Calculated properties

We ran HSE06 on r2SCAN+rVV10 geometries on polar orthorhombic (Pca21) HfO2 with Y on 6.25% of the cation sites and Ta on 6.25% of the cation sites (film orientation (001), +2% biaxial strain, Hf28Y2Ta2O64 simulation cell, one quasi-random structure) (remark: not checked against measurements) and found that its calculated band gap E_g (counting any defect levels) is 5.38 eV. When P21/c Hf0.5Zr0.5O2 with 3.12% of the cations replaced by Mg, charge-balanced by O vacancies at 1.56% site concentration (in-plane lattice fixed to the polar phase's (001) plane at -1% biaxial strain, most stable orientation of this phase, one Zr16Hf15MgO63 special quasirandom structure) is calculated with DFT-LDA (remark: not checked against measurements), the calculated band gap E_g (counting any defect levels) is 3.78 eV.